Computed values

Crystal, Symmetry, Case, Theory, Result
Li2Pt2H5, Imma, -, r2SCAN, density 8.62 g/cm³; energy above competing phases 56 meV/atom; cohesive energy 3.28 eV/atom; states at Fermi level 0.12 per eV per atom
BaThSb₂, R3̄m, -, r2SCAN, net magnetic moment 0.0 μB per atom
Na₄RhO₄, I4/m, -, r2SCAN, volume 13 Å³ per atom
ZrFe₅Si₃, P2₁/m, (102̄) face, r2SCAN, surface energy 2.2 J/m²